With DD-r2SCAN, we obtain for a substitutional Li impurity at the Al site in sapphire (Al2O3) (net spin 0 μB at charge 0 and 1 μB at charge -1) (remark: a lower electronic state was found; such values missed their lab check) a vertical optical emission energy, conduction band to defect, charge 0 before capture of 2.40 eV and a vertical valence-band-to-defect transition energy, initial charge 0 of 7.75 eV.

Calculations on adsorbed SiH2Cl2 on the silicon-terminated (111) surface of C54-phase TiSi2 already bearing 15.4 fluorine adatoms per square nanometer (1.36 nm² cell) with rev-vdW-DF2 (remark: the surface itself rearranges; the layer rearranges into a lower form than its reference; may include a further rebuilding of the surface) yield a chlorine–silicon bond length in the adsorbate of 2.06 angstrom and a silicon–hydrogen bond length in the adsorbate of 1.48 angstrom.

With r2SCAN+rVV10//rev-vdW-DF2, we obtain for Al(CH3)3* → Al(CH3)2* + CH3* on Al3Ta(110) with Al termination and a N(CH3)2 precoverage of 3.6 per nm² (1.4 nm² cell) (remark: the same calculation in rev-vdW-DF2 missed its lab check on clean surfaces' barriers; the layer rearranges into a higher form than its reference, and a lower one may exist; the saddle has no imaginary mode on a rigid slab; the barrier may be too low, as DFT didn't follow the whole path; the saddle is mainly another motion than the bond's breaking) a reverse activation barrier from the separately adsorbed products of 1.10 eV.

With r2SCAN+rVV10, we obtain for the etch reaction 1/2 Ga2O3(s) + 3 Hdmae(g) → Ga(dmae)3(g) + 1.5 H2O(g) (dmae = 2-dimethylaminoethoxide) of bulk Ga2O3 (space group C2/m) a ΔE_overall per atom removed of 0.42 eV.

Calculations on Ni(Me-amd) adsorbed on Si-terminated NiSi2(111) precovered with 5.2 CH3 per nm² (1.15 nm² cell, Me-amd: N,N'-dimethylacetamidinate) with RPBE//rev-vdW-DF2 (remark: the same calculation in rev-vdW-DF2 missed its lab check on clean surfaces) yield a formation energy referenced to solid Ni and gas-phase CH4, NH3 and H2 of 5.03 eV and a ΔE_ads relative to the clean surface (positive = weaker adsorption) of 1.02 eV.

With HSE06 (relaxed in HSE06), we obtain for oxygen vacancy in amorphous In–Al–Zn–O (In:Al:Zn = 3:1:2) (mean over sites, Fermi level at the conduction band minimum, against ½O2) (remark: a learned potential made the glass; not checked against measurements) a formation energy of the defect in the +2 charge state of 3.05 eV.

Calculations on the gas-phase dissociative electron attachment e⁻ + Ge(hmds)(OH) → Ge(hmds)⁻ + OH (hmds: bis(trimethylsilyl)amido) with B2GP-PLYP-D3(BJ)//ωB97X-D3(BJ) (remark: not checked against measurements) yield a 0 K thermochemical threshold energy of 3.59 eV.

Calculations on a Ga atom (bonded to 5 O; 2.45 Å from the defect) at interstitial H (charge +1; as a hydroxyl; nearest metals Ga at 2.3 Å, Ga at 2.5 Å, In at 2.7 Å, In at 2.8 Å and Ga at 3.3 Å) in amorphous indium gallium oxide with an atomic In:Ga ratio of 1:1 with LAK on r2SCAN geometries (remark: such values missed their lab check; a learned potential made the glass; includes a lasting rearrangement of the glass; the sign means little, as η is near 1) yield a ⁷¹Ga quadrupolar coupling constant C_Q of 17.7 MHz.

Calculations on antipolar orthorhombic (Pbca) HfO2 with Eu on 6.25% of the cation sites and compensating vacancies on 1.56% of the O sites (stress-free, one quasi-random Hf30Eu2O63 cell) with r2SCAN (remark: not checked against measurements) yield a minimum pseudocubic lattice parameter of 5.045 angstrom, a middle pseudocubic lattice parameter of 5.092 angstrom and a long-axis lattice parameter of the pseudocubic cell of 5.251 angstrom.

With r2SCAN, we obtain for a Si vacancy with added 4 H near the interface of HfO2/SiO2 on Si0.75Ge0.25(001) strained to Si (3.1 Å into the Si0.75Ge0.25 from interface 1, the upper (001) face of Si0.75Ge0.25 against SiO2) (remark: one site in one model; the defect moves or rebonds away from this site; not checked against measurements) a passivation energy ΔE_pass w.r.t. molecular H2 at E_F − E_VBM = E_g/2 in Si0.75Ge0.25 (< 0 if exothermic) of -2.86 eV.

Calculations on Pca2₁ HfO2 with 12.5% Ce on the cation sites ((111) film at 0% biaxial strain, one quasi-random Hf28Ce4O64 cell, uniform polarization reversal with oxygen crossing the cation planes, through Pbcm) with LDA (remark: not checked against measurements) yield a polarization reversal barrier of 166.0 meV per formula unit, a ΔE between final and initial polarization states, E_final − E_initial, with dopants kept on their original sites of -0.3 meV per formula unit and a half of the polarisation reversal 2P_s along the c-axis of 71.6 μC cm⁻².

With HSE06 on r2SCAN geometries, we obtain for an O atom (bonded to 3 In; 3.08 Å from the defect) at interstitial H (charge -1; as H on metal; nearest metals Ga at 1.7 Å, In at 1.9 Å, Ga at 3.0 Å, In at 3.2 Å and In at 3.4 Å) in amorphous indium gallium oxide with an atomic In:Ga ratio of 2:1 (remark: such values missed their lab check; a learned potential made the glass; the structure isn't a minimum in HSE06; usually not the lowest form at this charge) a ¹⁷O NMR quadrupolar coupling parameter C_Q of 5.66 MHz.

Calculations on a substitutional Ag impurity at the Zn site in GaInO4Zn (space group R3m) (ordered model, charge +1, no free-carrier scattering, 1e20 defects/cm³) with PBEsol (partly with r2SCAN force constants) + T-matrix and Boltzmann transport (remark: the same calculation in r2SCAN missed its lab check on dopants that give free carriers; the defect's scattering is probably a little low; the real, disordered material conducts heat much less well) yield an in-plane (⊥ c) lattice thermal conductivity at 300 K of 19.2 W/(m·K) and a lattice thermal conductivity along the c axis at 300 K of 14.4 W/(m·K).

With r2SCAN+rVV10, we obtain for the band of the Si-O stretch of OH bonded to Hf and Si (one mode per cell) at the reacting site after the step (O)2HfCl2* + H2O → (O)2HfCl(OH)* + HCl (earlier: HfCl4 binds at O-H and loses Cl as HCl, then the grafted group loses Cl as HCl to another O-H) on amorphous SiO2 with 4.1 OH/nm² (1.5 nm² cell) (remark: such values missed their lab check in r2SCAN+rVV10; one small patch, and a learned potential made the glass; the product may have lower forms) a harmonic wavenumber of 818 1/cm.

With r2SCAN+rVV10//rev-vdW-DF2, we obtain for the reaction Pt(acac)2(g) + 2 Al(CH3)3(g) → Pt(s) + 2 Al(acac)(CH3)2(g) + 1/2 C2H4(g) + CH4(g) (acac: acetylacetonate) (remark: this method missed its lab check, putting depositions too far uphill) a reaction energy (electronic) of -6.05 eV, a ΔG_rxn (200 °C, each gas at 1 bar) of -6.07 eV, a ΔG_rxn (300 °C, each gas at 1 bar) of -6.09 eV and a ΔG_rxn (400 °C, each gas at 1 bar) of -6.10 eV.

Calculations on hydrolytic cleavage of the indium–phosphorus bond of the InP model compound In(OH)2(H2O)-PH2 by H2O in an aqueous medium (4 further explicit waters, in pure water, hydrolysis) with LC-ωPBE-D3(BJ)/SMD//B3LYP-D4 (remark: this method missed its lab check; in ωB97M-V/SMD it lies below a neighboring minimum, so is no barrier from that side; includes the metal's uptake of water; the metal may hold too few waters) yield a G_rel(TS2) at 25 °C (In–P bond rupture, isolated reactants = 0) of 23.8 kJ mol⁻¹.

With BEEF-vdW on rescaled rev-vdW-DF2 geometries, we obtain for a single palladium atom substituted into the titanium lattice 4.5 Å beneath the (0001) face (remark: the same calculation in rev-vdW-DF2 missed its lab check on pure metals; magnetic, but relaxed without spin) an energy to replace one titanium atom with palladium using the elemental solids as reservoirs of -0.85 eV.

With r2SCAN+rVV10, we obtain for an antiparallel bilayer of MoGe2N4 sliding from AbBcBbA BaAcAaB to AbBcBbA CbBaBbC stacking (sites lettered from the bottom, anions in capitals) (remark: not checked against measurements) an interlayer binding energy (in AbBcBbA BaAcAaB stacking) of 30.10 meV/Å², a sliding barrier (out of AbBcBbA BaAcAaB stacking) of 49.90 meV per unit cell, a sliding barrier per area (out of AbBcBbA BaAcAaB stacking) of 6.418 meV/Å², a sliding barrier (out of AbBcBbA CbBaBbC stacking) of 1.87 meV per unit cell and a peak interlayer shear stress (out of AbBcBbA BaAcAaB stacking) of 1334 MPa.

With r2SCAN, we obtain for Mn diffusion along the Σ27 (115)[1-10] symmetric tilt grain boundary in fcc Cu (remark: this method missed its lab check) a migration energy of the Mn–vacancy pair on Cu sites along [1-10] of 0.66 eV, a migration energy of the Mn–vacancy pair on Cu sites along [55-2] of 0.99 eV and an energy barrier for Mn interstitial or interstitialcy migration along [1-10] of 0.73 eV.

With r2SCAN, we obtain for hydrogen interstitial defect in a-In-Hf-O, In/Hf = 5/1 (charge -1, with H bonded to In at 1.72 Å, In at 2.04 Å, and 2.47 Å from the nearest O) (remark: a learned potential made the glass; this method's wavenumbers just missed their lab check) a largest harmonic wavenumber of the hydrogen vibrations of 1773 1/cm and a QTAIM charge of H of -0.35 e.

With r2SCAN, we obtain for a defect pair of a substitutional N impurity at the O site and a substitutional Ge impurity at the Zr site in m-O2Zr (charge +4, at a 3-fold site of O, C1 symmetry, atom: the defect's N, with 2 O, 1 Ge and 1 Zr as neighbours) an Einstein frequency along the stiffest axis (all other atoms fixed) of 1014 1/cm, a ν̃_E (intermediate-stiffness axis, all other atoms fixed) of 854 1/cm and a ν̃_E (softest axis, all other atoms fixed) of 460 1/cm.

With r2SCAN+rVV10//rev-vdW-DF2, we obtain for the reaction Ni(tmeda)Cl* → Ni(tmeda)* + Cl* on Ni/Si-terminated NiSi(010) (axes b < a < c) (tmeda: tetramethylethylenediamine) (remark: this method puts whole depositions too far uphill) a reaction energy with each species adsorbed separately of -0.84 eV.

Calculations on O migration at W(110) (toward the bulk) (the most weakly bound atom of an adsorbed layer of 5.3 O atoms/nm² (3 per cell), with the others left on the surface, from its most stable site on the surface to that up to 2.15 Å deep) with RPBE + harmonic transition-state theory on rescaled rev-vdW-DF2 geometries and vibrations (remark: not checked against measurements; the saddle leads to a state with another adatom moved) yield a common logarithm of the first-order rate constant (s⁻¹) at 200 °C of -32.7, a common logarithm of the first-order rate constant (s⁻¹) at 300 °C of -24.8 and a common logarithm of the first-order rate constant (s⁻¹) at 400 °C of -19.2.

Calculations on CH3CO* dissociation into CH3* and CO* on Ir(100) with rev-vdW-DF2 (remark: this method missed its lab check) yield an energy barrier for the surface reaction from the adsorbed initial state of 1.29 eV.